Computed values

According to BEEF-vdW, D022 TiAl3 (I4/mmm) has a ΔH$_f$ of -0.41 eV/atom. Experimentally, it has a formation enthalpy of -34 kcal/mol.